Calculated properties

Task: estimate the DFT-HSE06 result for a (100) surface slab of Pd2PtCo3 (film thickness ~11 Å, plane indexed on the ordered lattice, Ir replacing the outermost Pd atoms).
Answer: computed band gap 0.00 eV

Q: What does DFT-r2SCAN give for Pd4Ni5 (I4/mmm)?
A: The density of states within about 0.4 eV of the Fermi level is 1.066 states/eV per atom, the spin polarisation near the Fermi level is -75.11 % and the largest spin moment on one atom is 0.933 μB.

Q: What does r2SCAN+rVV10 give for the (110) surface of TaNiO4 (#109) (4.6 Å thick layer)?
A: The ionization potential is 7.73 eV.

Q: What does TASK give for Cd4HgS4Se (P1)?
A: The computed widest gap near the Fermi level is 1.779 eV and the computed gap between filled and empty levels is 1.779 eV.

Task: estimate the DFT-r2SCAN result for Ag substituting for Ta (site 1 of 2) in 4Hc-TaSe2 (P63mc) (1 in 12) (remark: doubtful: it includes the strain energy of another functional's geometry).
Answer: substitution energy 3.65 eV

Task: estimate the PBEsol+DMFT result for the (100) surface of Ni4Co4Mn (#139) (3.7 Å thick layer).
Answer: largest lasting moment of a d shell in the paramagnet 3.446 μB and largest instantaneous moment of a d shell 3.614 μB

Task: estimate the SCAN result for Mo_{Nb} (next to 2 As and 4 P) in Nb3TaAs2P2 (#1) (on 1 of 9 sublattice sites) (remark: doubtful: it includes the strain energy of another functional's geometry).
Answer: substitution energy 1.02 eV

Measurements on Mg0.5Zn0.5O (alloy) find a band gap of 4.5 eV (film).
Q: What does DFT (LDA) give for a neutral Cu interstitial in MgZnO2 (P63mc) (32-atom cell)?
A: The computed widest gap near the Fermi level is 1.471 eV and the computed gap between filled and empty levels is 0.000 eV.

Q: What does r2SCAN+rVV10 give for v_{Ti}^0 in SnTi2Pb3O9 (#25) (30 atoms per supercell)?
A: The computed widest gap near the Fermi level is 2.003 eV and the computed gap between filled and empty levels is 0.041 eV.

Q: What does rVV10 give for the (100) surface of URh2Ge2 (P4/nmm) (6.2 Å film) (remark: not the ground state)?
A: The density of states within about 0.2 eV of the Fermi level is 1.279 states/eV per atom and the spin polarisation near the Fermi level is 47.55 %.

Task: estimate the HSE12 result for the (101) surface of ZnIr2Sc3 (#123) (12.1 Å thick layer).
Answer: work function 3.77 eV

Task: estimate the DFT-HSE06 result for Mo4Nb3 (#148).
Answer: density of states within about 0.4 eV of the Fermi level 0.515 states/eV per atom

Q: What does DFT-HSE06 give for the (10-10) surface of CuPt2SrSi2 (#164) (10.8 Å thick layer)?
A: The work function is 4.49 eV.

Q: What does DFT-HSE06 give for Pt_{Sb} in rhombohedral Sb (#166) (on 1 of 32 sublattice sites)?
A: The substitution energy is -0.03 eV.

Q: What does DFT-r2SCAN give for Zn substituting for Ga in AuCu2GaTe4 (I-42m) (1 in 4)?
A: The density of states within about 0.4 eV of the Fermi level is 0.547 states/eV per atom.

Q: What does DFT-r2SCAN give for AgZnMgF5 (#36)?
A: The energy of mixing from Mg2AgF5 and Zn2AgF5 in the Cmcm structure is 0.052 meV/atom.

Task: estimate the DFT-PBEsol result for Zn_{Fe} (site 2 of 3) in Ni4CoFe5 (#123) (doped with 10% zinc).
Answer: density of states within about 0.4 eV of the Fermi level 0.875 states/eV per atom, spin polarisation near the Fermi level -31.04 %, net spin moment of the cell 30.42 μB and largest spin moment on one atom 2.615 μB

Q: What does DFT-HSE06 give for Hf2Ta2GaSi (C2)?
A: The volume is 17.6 Å³ per atom.

Q: What does DFT-r2SCAN give for K_{Cs} in CaCsAt3 (#194) (on 1 of 6 sublattice sites) (remark: doubtful: a reported test of magnetic order or of stability may not show what is said of it)?
A: The mean distance from the doped site to its 12 nearest neighbours is 4.438 Å.

Q: What does PET-MAD-S 1.6+D3(BJ) (machine-learned potential) give for Sn2ZrHfS8 (#12)?
A: The transverse speed of sound in a polycrystal is 2.468 km/s and the elastic Debye temperature is 286.2 K.

Task: estimate the EAM (force field) result for the (110) surface of Ta2Ti (#139) (13.9 Å thick layer).
Answer: surface energy 1.79 J/m²

Task: estimate the DFT-HSE06 result for In_{Sb}^0 (next to 4 In) in Ga3In3As2Sb4 (#8) (36 atoms per supercell).
Answer: computed gap between filled and empty levels 0.000 eV

Task: estimate the DFT-r2SCAN result for the (100) surface of TiZr5C6 (#12) (13.8 Å thick layer).
Answer: surface energy 1.62 J/m²

Task: estimate the WC result for v_{Zn}^0 (site 3 of 3) in Zn3Cd2MgTe6 (#25) (24 atoms per supercell) (remark: doubtful).
Answer: net spin moment of the cell 0.241 μB and largest spin moment on one atom 0.099 μB

Task: estimate the HSEsol result for CoCrAs2 (Pmn21).
Answer: net moment 0.88 μB per atom

Q: What does BEEF-vdW give for Ta_{Cr} in cubic CrN (on 1 of 16 sublattice sites) (remark: not the ground state; doubtful)?
A: The net spin moment of the cell is 36.76 μB.

Q: What does DFT-r2SCAN give for As_{N} (next to 2 Si and 2 Sn) in Sn3GeSi2N8 (#160) (on 1 of 16 sublattice sites)?
A: The lattice constant c is 14.90 Å, the mean distance from the doped site to its 4 nearest neighbours is 2.401 Å and the change in volume per atom is 8.468 %.

Task: estimate the WC result for K2HfH6 (P-62m).
Answer: computed smallest direct gap 3.966 eV

Task: estimate the DFT-r2SCAN result for SnNb (#63).
Answer: volume 20.6 Å³ per atom

Task: estimate the DFT-HSE06 result for C_{Ge} in GeSi11 (#21) (on 1 of 4 sublattice sites).
Answer: computed widest gap near the Fermi level 1.106 eV and computed gap between filled and empty levels 1.106 eV

Q: What does PET-OMat-S (machine-learned potential) give for I_{Se} (next to 3 Cu and 1 Hf) in HfCu2Se2Te (#2) (on 1 of 8 sublattice sites)?
A: The substitution energy is 0.81 eV.

Q: What does vdW-DF-cx give for v_{Ir}^0 (next to 6 Fe and 6 Ir) in Ir2Fe (#11) (24 atoms per supercell)?
A: The density of states within about 0.4 eV of the Fermi level is 1.093 states/eV per atom, the spin polarisation near the Fermi level is -1.83 %, the net spin moment of the cell is 0.708 μB and the largest spin moment on one atom is 2.475 μB.